First-principles data

cubic zinc-blende Al0.75Sc0.25N with 8.33% of the cations substituted by Mg and 8.33% by Ti (stress-free, one quasi-random Al28Sc12Ti4Mg4N48 cell) was studied in HSE06 on r2SCAN+rVV10 geometries (remark: not checked against measurements), where its energy difference from the wurtzite phase, E − E_wurtzite equals 118.6 meV per formula unit.
Mg/Ti co-doped rocksalt Al0.67Sc0.33N with 4.17% Mg and 4.17% Ti on the cation sites (stress-free, one quasi-random Al28Sc16Ti2Mg2N48 cell) was studied in r2SCAN+rVV10 (remark: this method missed its lab check), where its energy difference from the wurtzite phase, E − E_wurtzite equals 59.4 meV per formula unit.
Within r2SCAN meta-GGA, Co-substituted ZnO in the layered hexagonal phase, kept flat, with Co at 8.33% cation-site occupancy (stress-free, one quasi-random Zn44Co4O48 cell) (remark: not checked against measurements; a structure has almost no gap, so the k-mesh may be too coarse) is found to have an energy difference from the wurtzite phase, E − E_wurtzite of 119.9 meV per formula unit.
Within DFT (PBEsol), Mn-substituted ZnO in the layered hexagonal phase, kept flat, with Mn at 33.3% cation-site occupancy (stress-free, one quasi-random Zn32Mn16O48 cell) (remark: not checked against measurements; an electronic state is unsure; a structure has almost no gap, so the k-mesh may be too coarse; sensitive to the k-mesh or electronic state) is found to have an energy difference from the wurtzite phase, E − E_wurtzite of 91.2 meV per formula unit.
layered hexagonal AlN co-doped with 8.33 cat% Ca and 8.33 cat% Sn, held flat (stress-free, one quasi-random Al40Ca4Sn4N48 cell) was studied in DFT-LDA (remark: not checked against measurements), where its energy difference from the wurtzite phase, E − E_wurtzite equals 200.9 meV per formula unit.
Within r2SCAN+rVV10, layered hexagonal AlN co-doped with 12.5 cat% Be and 12.5 cat% Zr, held flat (stress-free, one quasi-random Al36Be6Zr6N48 cell) (remark: not checked against measurements) is found to have an energy difference from the wurtzite phase, E − E_wurtzite of 172.7 meV per formula unit.
zinc blende AlN with Li on 8.33% of the cation sites and Ti on 16.7% of the cation sites (stress-free, one quasi-random Al36Ti8Li4N48 cell) was studied in DFT (PBEsol) (remark: not checked against measurements), where its energy difference from the wurtzite phase, E − E_wurtzite equals 96.1 meV per formula unit.
layered hexagonal (held flat) AlN with Ca on 16.7% of the cation sites and Ge on 16.7% of the cation sites (stress-free, one quasi-random Al32Ca8Ge8N48 cell) was studied in r2SCAN meta-GGA (remark: not checked against measurements), where its energy difference from the wurtzite phase, E − E_wurtzite equals 309.5 meV per formula unit.
Within r2SCAN+rVV10, Zn0.67Mg0.33O constrained to the flat-layered hexagonal structure and containing 4.17% Li on a cation basis plus compensating V_O on 2.08% of the O sublattice (stress-free, one quasi-random Zn30Mg16Li2O47 cell) (remark: not checked against measurements) is found to have an energy difference from the wurtzite phase, E − E_wurtzite of 24.2 meV per formula unit.
Within r2SCAN meta-GGA, rock salt Al0.75Sc0.25N with C on 2.08% of the anion sites and O on 2.08% of the anion sites (stress-free, one quasi-random Al36Sc12CN46O cell) (remark: the same calculation in r2SCAN+rVV10 missed its lab check) is found to have an energy difference from the wurtzite phase, E − E_wurtzite of 211.0 meV per formula unit.
Within DFT (PBEsol), zinc blende Zn0.67Mg0.33O with Ga on 8.33% of the cation sites and compensating vacancies on 4.17% of the cation sites (stress-free, one quasi-random Zn26Mg16Ga4O48 cell) (remark: not checked against measurements) is found to have an energy difference from the wurtzite phase, E − E_wurtzite of 29.9 meV per formula unit.
Within r2SCAN meta-GGA, cubic zinc-blende GaN with 12.5% of the cations substituted by Sr and 12.5% by Hf (stress-free, one quasi-random Ga36Sr6Hf6N48 cell) (remark: not checked against measurements; sensitive to the k-mesh or electronic state) is found to have an energy difference from the wurtzite phase, E − E_wurtzite of 40.9 meV per formula unit.
Within HSE06 on r2SCAN+rVV10 geometries, Sr/Hf co-doped rocksalt AlN with 4.17% Sr and 4.17% Hf on the cation sites (stress-free, one quasi-random Al44Sr2Hf2N48 cell) (remark: the same calculation in r2SCAN+rVV10 missed its lab check) is found to have an energy difference from the wurtzite phase, E − E_wurtzite of 352.6 meV per formula unit.
rock salt ZnO with Li on 8.33% of the cation sites and Sc on 8.33% of the cation sites (stress-free, one quasi-random Zn40Li4Sc4O48 cell) was studied in DFT-LDA (remark: the same calculation in r2SCAN+rVV10 missed its lab check), where its energy difference from the wurtzite phase, E − E_wurtzite equals 86.5 meV per formula unit.
Within DFT-LDA, Sb-doped rocksalt AlN with 4.17% of the cation sites substituted (stress-free, one quasi-random Al46Sb2N48 cell) (remark: the same calculation in r2SCAN+rVV10 missed its lab check) is found to have an energy difference from the wurtzite phase, E − E_wurtzite of 285.4 meV per formula unit.
Within DFT-LDA, cubic zinc-blende Al0.75Sc0.25N with 8.33% of the cations substituted by Zn and 8.33% by Zr (stress-free, one quasi-random Al28Sc12Zr4Zn4N48 cell) (remark: not checked against measurements) is found to have an energy difference from the wurtzite phase, E − E_wurtzite of 99.3 meV per formula unit.
Within DFT-LDA, rock salt Zn0.67Mg0.33O with Se on 4.17% of the anion sites (stress-free, one quasi-random Zn32Mg16O46Se2 cell) (remark: the same calculation in r2SCAN+rVV10 missed its lab check) is found to have an energy difference from the wurtzite phase, E − E_wurtzite of 110.8 meV per formula unit.
zincblende Al0.67Sc0.33N with 2.08% of the anion sites occupied by P (stress-free, one quasi-random Al32Sc16PN47 cell) was studied in HSE06 on r2SCAN+rVV10 geometries (remark: not checked against measurements), where its energy difference from the wurtzite phase, E − E_wurtzite equals 107.5 meV per formula unit.
(Zn, O)-codoped Al0.67Sc0.33N in the layered hexagonal structure (buckling fixed at zero, 8.33% cation and 8.33% anion substitution, respectively) (stress-free, one quasi-random Al28Sc16Zn4N44O4 cell) was studied in DFT-LDA (remark: not checked against measurements), where its energy difference from the wurtzite phase, E − E_wurtzite equals 49.8 meV per formula unit.
zincblende ZnO with 8.33% of the anion sites occupied by Se (stress-free, Zn48O44Se4 cell) was studied in r2SCAN+rVV10 (remark: not checked against measurements), where its energy difference from the wurtzite phase, E − E_wurtzite equals 20.5 meV per formula unit.
cubic zinc-blende Al0.75Sc0.25N with 2.08% of the cations substituted by Mg and 2.08% by Si (stress-free, one quasi-random Al34Sc12SiMgN48 cell) was studied in DFT-LDA (remark: not checked against measurements), where its energy difference from the wurtzite phase, E − E_wurtzite equals 98.7 meV per formula unit.
Within DFT (PBEsol), cubic zinc-blende GaN with 12.5% of the cations substituted by Zn and 12.5% by Ge (stress-free, one quasi-random Ga36Zn6Ge6N48 cell) (remark: not checked against measurements) is found to have an energy difference from the wurtzite phase, E − E_wurtzite of -21.3 meV per formula unit.
vacancy-compensated Hf-doped zinc-blende Zn0.67Mg0.33O (Hf on 4.17% and vacancies on 4.17% of cation sites) (stress-free, one quasi-random Zn28Mg16Hf2O48 cell) was studied in DFT-LDA (remark: not checked against measurements), where its energy difference from the wurtzite phase, E − E_wurtzite equals 32.9 meV per formula unit.
layered hexagonal ZnO co-doped with 4.17 cat% Li and 4.17 cat% Al, held flat (stress-free, one quasi-random Zn44Li2Al2O48 cell) was studied in DFT-LDA (remark: not checked against measurements), where its energy difference from the wurtzite phase, E − E_wurtzite equals 108.2 meV per formula unit.